Computed values

r2SCAN run on monoclinic AlNTi3 (C2/m) finished: Ti-3d N(E_F) per eV per Ti atom = 0.62, Al-3p N(E_F) per eV per Al atom = 0.11, N-2p N(E_F) per eV per N atom = 0.042
r2SCAN run on hexagonal CdLaPd (P-62m) finished: La-5d N(E_F) per eV per La atom = 1.09, La-4f N(E_F) per eV per La atom = 0.14, Pd-4d N(E_F) per eV per Pd atom = 0.13, Cd-4d N(E_F) per eV per Cd atom = 0.008
r2SCAN run on tetragonal MgRh4Si6 (I-42m) finished: Rh-4d N(E_F) per eV per Rh atom = 0.093, Si-3p N(E_F) per eV per Si atom = 0.10
r2SCAN run on orthorhombic Ba3Ga3Pd2 (Cmcm) finished: Ba-5d N(E_F) per eV per Ba atom = 0.61, Pd-4d N(E_F) per eV per Pd atom = 0.23, Ga-4s N(E_F) per eV per Ga atom = 0.048, Ga-4p N(E_F) per eV per Ga atom = 0.84
r2SCAN+rVV10 run on orthorhombic Am2BaS4 (Pnma) finished: Ba-5d N(E_F) per eV per Ba atom = 0.066, Am-6d N(E_F) per eV per Am atom = 0.064, Am-5f N(E_F) per eV per Am atom = 1.29, S-3p N(E_F) per eV per S atom = 0.18
r2SCAN run on La4IrPt2 (C2/m) finished: La-5d N(E_F) per eV per La atom = 0.67, La-4f N(E_F) per eV per La atom = 0.075, Ir-5d N(E_F) per eV per Ir atom = 0.15, Pt-5d N(E_F) per eV per Pt atom = 0.070
r2SCAN run on orthorhombic Co5MnTi6 (Immm) finished: Ti-3d N(E_F) per eV per Ti atom = 0.64, Mn-3d N(E_F) per eV per Mn atom = 0.39, Co-3d N(E_F) per eV per Co atom = 0.23
r2SCAN run on tetragonal Pd9TeV2 (P4/mmm) finished: V-3d N(E_F) per eV per V atom = 0.88, Pd-4d N(E_F) per eV per Pd atom = 0.42, Te-5s N(E_F) per eV per Te atom = 0.021, Te-5p N(E_F) per eV per Te atom = 0.71
r2SCAN run on orthorhombic Au3Ga5Y2 (Cmc2_1) finished: Y-4d N(E_F) per eV per Y atom = 0.49, Au-5d N(E_F) per eV per Au atom = 0.066, Ga-4s N(E_F) per eV per Ga atom = 0.047, Ga-4p N(E_F) per eV per Ga atom = 0.25
r2SCAN run on orthorhombic Ni2PPd (Cmcm) finished: Ni-3d N(E_F) per eV per Ni atom = 0.46, Pd-4d N(E_F) per eV per Pd atom = 0.21, P-3p N(E_F) per eV per P atom = 0.26
r2SCAN run on Rh3GaB (P63/mmc) finished: Rh-4d N(E_F) per eV per Rh atom = 1.12, Ga-4s N(E_F) per eV per Ga atom = 0.011, Ga-4p N(E_F) per eV per Ga atom = 0.16, B-2p N(E_F) per eV per B atom = 0.053
r2SCAN run on tetragonal HfMnRuZr (P4mm) finished: Hf-5d N(E_F) per eV per Hf atom = 0.56, Zr-4d N(E_F) per eV per Zr atom = 0.58, Mn-3d N(E_F) per eV per Mn atom = 0.88, Ru-4d N(E_F) per eV per Ru atom = 0.42
r2SCAN run on orthorhombic ordered Ta0.5Nb0.5Pd3 (Pmm2) finished: Ta-5d N(E_F) per eV per Ta atom = 0.78, Nb-4d N(E_F) per eV per Nb atom = 1.04, Pd-4d N(E_F) per eV per Pd atom = 0.22
r2SCAN run on tetragonal Ge2La2Sc (P4/mbm) finished: La-5d N(E_F) per eV per La atom = 0.59, La-4f N(E_F) per eV per La atom = 0.056, Sc-3d N(E_F) per eV per Sc atom = 0.89, Ge-4s N(E_F) per eV per Ge atom = 0.009, Ge-4p N(E_F) per eV per Ge atom = 0.17
r2SCAN run on Rh4IrZn (Pmmm) finished: Rh-4d N(E_F) per eV per Rh atom = 1.47, Ir-5d N(E_F) per eV per Ir atom = 0.92, Zn-3d N(E_F) per eV per Zn atom = 0.028
r2SCAN run on tetragonal CaIr2ScTa (I-4m2) finished: Ca-3d N(E_F) per eV per Ca atom = 0.33, Sc-3d N(E_F) per eV per Sc atom = 0.57, Ta-5d N(E_F) per eV per Ta atom = 1.40, Ir-5d N(E_F) per eV per Ir atom = 0.25